the gas-phase reaction BMe2Br → BMeBr + Me was studied in a collision-limit estimate on PBE0-D3(BJ) (remark: not checked against measurements), where its log10 of an upper bound on the high-pressure rate constant in s⁻¹ at 200 °C equals -28.5, its log10 of an upper bound on the high-pressure rate constant in s⁻¹ at 300 °C equals -20.2 and its log10 of an upper bound on the high-pressure rate constant in s⁻¹ at 400 °C equals -14.5. Within a collision-limit estimate on PBE0-D3(BJ), the gas-phase reaction Si(nPr)(OMe)3 → Si(nPr)(OMe)2 + OMe (remark: not checked against measurements) is found to have a log10 of an upper bound on the high-pressure rate constant in s⁻¹ at 200 °C of -33.3, a log10 of an upper bound on the high-pressure rate constant in s⁻¹ at 300 °C of -24.1 and a log10 of an upper bound on the high-pressure rate constant in s⁻¹ at 400 °C of -17.6. Within a collision-limit estimate on ωB97M(2)//PBE0-D3(BJ), the gas-phase reaction TiF4(NH3) → TiF4 + NH3 (remark: not checked against measurements) is found to have a log10 of an upper bound on the high-pressure rate constant in s⁻¹ at 200 °C of 8.6, a log10 of an upper bound on the high-pressure rate constant in s⁻¹ at 300 °C of 10.0 and a log10 of an upper bound on the high-pressure rate constant in s⁻¹ at 400 °C of 11.0. the gas-phase reaction Zn(tBu)Cl → ZnCl + tBu was studied in a collision-limit estimate on r²SCAN-D4//PBE0-D3(BJ) (remark: not checked against measurements), where its log10 of an upper bound on the high-pressure rate constant in s⁻¹ at 200 °C equals -6.2, its log10 of an upper bound on the high-pressure rate constant in s⁻¹ at 300 °C equals -1.7 and its log10 of an upper bound on the high-pressure rate constant in s⁻¹ at 400 °C equals 1.4. Within a collision-limit estimate on ωB97M-V//PBE0-D3(BJ), the gas-phase reaction AgCl(vtms) → AgCl + SiMe3(vinyl) (vtms: vinyltrimethylsilane) (remark: not checked against measurements) is found to have a log10 of an upper bound on the high-pressure rate constant in s⁻¹ at 200 °C of 4.8, a log10 of an upper bound on the high-pressure rate constant in s⁻¹ at 300 °C of 7.1 and a log10 of an upper bound on the high-pressure rate constant in s⁻¹ at 400 °C of 8.8. Within a collision-limit estimate on CCSD(T)//PBE0-D3(BJ), the gas-phase reaction Ti(NMe2)2 → Ti(NMe2) + NMe2 (remark: not checked against measurements; the program warned about an electronic state) is found to have a log10 of an upper bound on the high-pressure rate constant in s⁻¹ at 200 °C of -21.3, a log10 of an upper bound on the high-pressure rate constant in s⁻¹ at 300 °C of -14.2 and a log10 of an upper bound on the high-pressure rate constant in s⁻¹ at 400 °C of -9.2. Within a collision-limit estimate on PBE0-D3(BJ), the gas-phase reaction AsMeCl2 → AsCl2 + Me (remark: not checked against measurements) is found to have a log10 of an upper bound on the high-pressure rate constant in s⁻¹ at 200 °C of -10.3, a log10 of an upper bound on the high-pressure rate constant in s⁻¹ at 300 °C of -5.3 and a log10 of an upper bound on the high-pressure rate constant in s⁻¹ at 400 °C of -1.9. Within a collision-limit estimate on r²SCAN-D4//PBE0-D3(BJ), the gas-phase reaction CaCl2 → CaCl + Cl (remark: not checked against measurements) is found to have a log10 of an upper bound on the high-pressure rate constant in s⁻¹ at 200 °C of -37.6, a log10 of an upper bound on the high-pressure rate constant in s⁻¹ at 300 °C of -28.2 and a log10 of an upper bound on the high-pressure rate constant in s⁻¹ at 400 °C of -21.6. Within a collision-limit estimate on r²SCAN-D4//PBE0-D3(BJ), the gas-phase reaction Ga(NMe2) → Ga + NMe2 (remark: not checked against measurements) is found to have a log10 of an upper bound on the high-pressure rate constant in s⁻¹ at 200 °C of -15.3, a log10 of an upper bound on the high-pressure rate constant in s⁻¹ at 300 °C of -9.7 and a log10 of an upper bound on the high-pressure rate constant in s⁻¹ at 400 °C of -5.8. Within a collision-limit estimate on ωB97M-V//PBE0-D3(BJ), the gas-phase reaction ZnCl(SH) → ZnCl + SH (remark: not checked against measurements) is found to have a log10 of an upper bound on the high-pressure rate constant in s⁻¹ at 200 °C of -21.5, a log10 of an upper bound on the high-pressure rate constant in s⁻¹ at 300 °C of -14.8 and a log10 of an upper bound on the high-pressure rate constant in s⁻¹ at 400 °C of -10.1. Within a collision-limit estimate on ωB97M-V//PBE0-D3(BJ), the gas-phase reaction AlCl2(NSi2H6) → AlCl2 + NSi2H6 (NSi2H6: disilylamido) (remark: not checked against measurements) is found to have a log10 of an upper bound on the high-pressure rate constant in s⁻¹ at 200 °C of -32.4, a log10 of an upper bound on the high-pressure rate constant in s⁻¹ at 300 °C of -23.4 and a log10 of an upper bound on the high-pressure rate constant in s⁻¹ at 400 °C of -17.1. the gas-phase reaction BiMe2(SMe) → BiMe2 + SMe was studied in a collision-limit estimate on ωB97M(2)//PBE0-D3(BJ) (remark: not checked against measurements), where its log10 of an upper bound on the high-pressure rate constant in s⁻¹ at 200 °C equals -6.5, its log10 of an upper bound on the high-pressure rate constant in s⁻¹ at 300 °C equals -2.2 and its log10 of an upper bound on the high-pressure rate constant in s⁻¹ at 400 °C equals 0.8. the gas-phase reaction Ge(MeCp)2 → Ge(MeCp) + MeCp was studied in a collision-limit estimate on PBE0-D3(BJ) (remark: not checked against measurements), where its log10 of an upper bound on the high-pressure rate constant in s⁻¹ at 200 °C equals -8.3, its log10 of an upper bound on the high-pressure rate constant in s⁻¹ at 300 °C equals -3.3 and its log10 of an upper bound on the high-pressure rate constant in s⁻¹ at 400 °C equals 0.2. Within a collision-limit estimate on CCSD(T)//PBE0-D3(BJ), the gas-phase reaction [SiF2]2 → 2 SiF2 (remark: not checked against measurements; at the collision or kT/h limit) is found to have a log10 of an upper bound on the high-pressure rate constant in s⁻¹ at 200 °C of 13.0 and a log10 of an upper bound on the high-pressure rate constant in s⁻¹ at 300 °C of 13.1. the gas-phase reaction VCl3(NH2) → VCl3 + NH2 was studied in a collision-limit estimate on ωB97M-V//PBE0-D3(BJ) (remark: not checked against measurements; unsure, as CCSD(T) disagrees), where its log10 of an upper bound on the high-pressure rate constant in s⁻¹ at 200 °C equals -11.6, its log10 of an upper bound on the high-pressure rate constant in s⁻¹ at 300 °C equals -6.5 and its log10 of an upper bound on the high-pressure rate constant in s⁻¹ at 400 °C equals -2.9. Within a collision-limit estimate on CCSD(T)//PBE0-D3(BJ), the gas-phase reaction Zn(NHMe)2 → Zn(NHMe) + NHMe (remark: not checked against measurements) is found to have a log10 of an upper bound on the high-pressure rate constant in s⁻¹ at 200 °C of -17.7, a log10 of an upper bound on the high-pressure rate constant in s⁻¹ at 300 °C of -11.2 and a log10 of an upper bound on the high-pressure rate constant in s⁻¹ at 400 °C of -6.7. Within a collision-limit estimate on PBE0-D3(BJ), the gas-phase reaction BMe2(NH2) → BMe(NH2) + Me (remark: not checked against measurements) is found to have a log10 of an upper bound on the high-pressure rate constant in s⁻¹ at 200 °C of -27.8, a log10 of an upper bound on the high-pressure rate constant in s⁻¹ at 300 °C of -19.6 and a log10 of an upper bound on the high-pressure rate constant in s⁻¹ at 400 °C of -13.9. Within a collision-limit estimate on CCSD(T)//PBE0-D3(BJ), the gas-phase reaction SiH2(NHtBu)2 → SiH2(NHtBu) + NHtBu (remark: not checked against measurements) is found to have a log10 of an upper bound on the high-pressure rate constant in s⁻¹ at 200 °C of -25.4, a log10 of an upper bound on the high-pressure rate constant in s⁻¹ at 300 °C of -17.3 and a log10 of an upper bound on the high-pressure rate constant in s⁻¹ at 400 °C of -11.6. Within a collision-limit estimate on r²SCAN-D4//PBE0-D3(BJ), the gas-phase reaction Sn(GeH3)Cl3 → SnCl3 + GeH3 (remark: not checked against measurements) is found to have a log10 of an upper bound on the high-pressure rate constant in s⁻¹ at 200 °C of -7.9, a log10 of an upper bound on the high-pressure rate constant in s⁻¹ at 300 °C of -3.3 and a log10 of an upper bound on the high-pressure rate constant in s⁻¹ at 400 °C of -0.1. the gas-phase reaction GaI3 → GaI2 + I was studied in a collision-limit estimate on PBE0-D3(BJ) (remark: not checked against measurements), where its log10 of an upper bound on the high-pressure rate constant in s⁻¹ at 200 °C equals -11.7, its log10 of an upper bound on the high-pressure rate constant in s⁻¹ at 300 °C equals -6.6 and its log10 of an upper bound on the high-pressure rate constant in s⁻¹ at 400 °C equals -3.1. the gas-phase reaction Pt(CO)3(PF3) → Pt(CO)2(PF3) + CO was studied in a collision-limit estimate on ωB97M-V//PBE0-D3(BJ) (remark: not checked against measurements; at the collision or kT/h limit), where its log10 of an upper bound on the high-pressure rate constant in s⁻¹ at 300 °C equals 13.1 and its log10 of an upper bound on the high-pressure rate constant in s⁻¹ at 400 °C equals 13.1. Within a collision-limit estimate on ωB97M(2)//PBE0-D3(BJ), the gas-phase reaction SnCl2(C2H4) → SnCl2 + C2H4 (remark: not checked against measurements; a ligand is only loosely held; at the collision or kT/h limit) is found to have a log10 of an upper bound on the high-pressure rate constant in s⁻¹ at 200 °C of 13.0. Within a collision-limit estimate on PBE0-D3(BJ), the gas-phase reaction In(nBu)Cl2 → InCl2 + nBu (remark: not checked against measurements) is found to have a log10 of an upper bound on the high-pressure rate constant in s⁻¹ at 200 °C of -6.9, a log10 of an upper bound on the high-pressure rate constant in s⁻¹ at 300 °C of -2.2 and a log10 of an upper bound on the high-pressure rate constant in s⁻¹ at 400 °C of 1.1. the gas-phase reaction Li(nacnac) → Li + nacnac (nacnac: N,N'-dimethyl-2,4-pentanediiminato) was studied in a collision-limit estimate on PBE0-D3(BJ) (remark: not checked against measurements), where its log10 of an upper bound on the high-pressure rate constant in s⁻¹ at 200 °C equals -24.1, its log10 of an upper bound on the high-pressure rate constant in s⁻¹ at 300 °C equals -16.9 and its log10 of an upper bound on the high-pressure rate constant in s⁻¹ at 400 °C equals -11.7.